First-principles data

Task: estimate the r²SCAN result for the potassium sodium titanium oxide KNa3TiO4 (space group P-1).
Answer: energy above hull 5 meV/atom, cohesive energy 4.54 eV/atom and density 2.59 g/cm³